Calculated properties

compound & symmetry & method & remark & CoO$_2$–RhO$_2$ mixing energy (R$\bar{3}$m endmembers as reference) [meV per atom] \\
\hline
CoRh3O8 & R-3m & HSE06+D3(BJ) & doubtful: the cell and its end members may not have kept one structure & 10.75 \\